DFT results

[HSE06@PBE] ordered InSe₀.₅S₀.₅, 2D sheet, -1.2% biaxial strain in its plane: calculated VBM–CBM gap = 2.58 eV
[MACE-MPA-0 (machine-learned potential)] trigonal lutetium copper indium oxide LuCu₂InO₄ [P3̄m1, no. 164]: ΔH_f = -1.94 eV/atom
[PET-OMAD-S (machine-learned potential)] tetragonal W₂TeO₉ [P4/mmm, no. 123], -2% biaxial strain in the (001) plane: E_strain = 21.48 meV/atom, mean biaxial stress (tension positive) = -12.94 GPa
[PBEsol] cubic strontium lead zirconium oxide Sr₂PbZrO₆ [Fm3̄m, no. 225], at 5 GPa (remark: without LO-TO splitting): top zone-centre optical mode = 839 1/cm
[PBE] orthorhombic ordered Sn₀.₅Si₀.₅O₂ [Cmmm, no. 65]: volume per atom = 10.2 Å3/atom
[PET-OMat-S (machine-learned potential)] orthorhombic tin lead germanide SnPbGe₂ [Pmn2₁, no. 31], -1% biaxial strain in the (001) plane: E_strain = 1.179 meV/atom, mean biaxial stress (tension positive) = -0.594 GPa
[HSEsol] pyrochlore Pb2Ta2O7 [Fd-3m]: calculated minimum direct band gap = 2.590 eV
[r2SCAN] monoclinic iridium nickel silicide IrNi₃Si₄ [Pm, no. 6]: ρ = 7.914 g/cm³, mean nearest-neighbor separation = 2.305 Å, lattice parameter along the a axis = 5.193 Å, cell parameter along the b axis = 3.357 Å, unit-cell parameter c = 5.785 Å, interaxial angle β in the conventional cell = 90.03 deg
[LAK] trigonal yttrium indium gallium oxide YInGa₂O₆ [P3̄m1, no. 164], +3% biaxial strain in the (0001) plane, other dimensions held: harmonic average of the effective mass of holes over crystal directions = 2.041 m_e
[PBEsol] rhombohedral lanthanum bismuth indium oxide LaBiIn₂O₆ [R32, no. 155]: calculated minimum direct band gap = 2.056 eV
[MACE-MPA-0 (machine-learned potential)] trigonal cobalt zinc telluride CoZnTe₂ [P3m1, no. 156], +1.5% biaxial strain in the (11-20) plane, other dimensions held: E_strain = 3.574 meV/atom, mean biaxial stress (tension positive) = 1.404 GPa
[PBEsol] trigonal Zn₃STe₂ [P3m1, no. 156]: CBM effective mass = 0.11 m_e
[LDA] orthorhombic ordered TiTa₀.₅Nb₀.₅O₄ [Pnc2, no. 30]: calculated VBM–CBM gap = 0.00 eV
[rSCAN] orthorhombic ordered Sn₀.₂₅Si₀.₇₅ [Fmm2, no. 42], +3.6% shear strain between [100] and [001]: calculated VBM–CBM gap = 0.16 eV
[PBE0] Zn3S2Te [P3m1]: calculated VBM–CBM gap = 2.06 eV
[r²SCAN+rVV10] trigonal barium potassium sulfide BaK₂S₂ [P3̄m1, no. 164], +1% uniaxial strain along [11-20]: CBM effective mass = 0.36 m_e
[MACE-MPA-0 (machine-learned potential)] monoclinic lithium cobalt oxide LiCo₂O₃ [C2/c, no. 15]: Voigt–Reuss–Hill shear modulus = 65.72 GPa, polycrystalline Young's modulus (Hill) = 162.1 GPa, ν_VRH = 0.233, polycrystalline longitudinal sound velocity = 6.038 km s⁻¹, speed of sound (shear waves, polycrystal) = 3.562 km s⁻¹, Debye temperature from elastic wave velocities = 560.1 K
[PBEsol] K2TaSbO6 [Fm-3m]: lowest zone-center optical phonon frequency (negative if imaginary) = 137.9 1/cm, average high-frequency dielectric constant = 4.554, directionally averaged long-wavelength refractive index = 2.134, double refraction (n_e − n_o) = 0.000
[PBE] cubic ruthenium nickel germanide RuNi₂Ge [Fm3̄m, no. 225]: density of states within about 0.2 eV of the Fermi energy = 1.325 states/eV per atom, average Fermi velocity = 1.691 10⁵ m/s
[MACE-MPA-0 (machine-learned potential)] orthorhombic scandium chromium hydride ScCrH₂ [Pmmm, no. 47], -1% uniaxial strain along [001]: volume per atom = 10.4 Å3/atom
[revTPSS] rhombohedral ordered Mg₀.₂₅Zn₀.₇₅Se [R3m, no. 160]: calculated minimum direct band gap = 1.698 eV
[GFN1-xTB (tight binding)] TiSSe, 2D sheet, -2.4% uniaxial strain in its plane, at right angles to a shortest lattice vector: density of states within about 0.2 eV of the Fermi energy = 0.301 states/eV per atom, E_strain = 2.579 meV/atom, in-plane uniaxial stress (+ tensile, − compressive) = -0.938 N/m
[PBE+rVV10L] α-NaFeO2-type LiInSe₂: relative total energy (Pna21 phase taken as zero) = 44.58 meV/atom
[PET-OMAD-S (machine-learned potential)] tetragonal tantalum niobium carbide Ta₂NbC₃ [I4/mmm, no. 139], +3% shear strain between [100] and [001]: E_strain = 3.350 meV/atom, σ_shear = 3.279 GPa